Calculated properties

Meep, on r²SCAN+U with the gap of HSE06 predicts that α-CuNb2O6 has a WGP extinction ratio at 365 nm of 0.2 dB and a transmission of the wire grid at 365 nm of 96 %. r²SCAN gives Ta3NbMo2C2N4 [Amm2] a formation enthalpy of -0.93 eV atom⁻¹. r²SCAN+rVV10 predicts that the magnesium scandium sulfide MgSc6S8 [Fm-3m, No. 225] has an average volume per atom of 18.5 Å^3/atom. r²SCAN gives the (100) surface of Sc2W3O12 [Pbcn] a surface energy γ of 0.40 J/m2.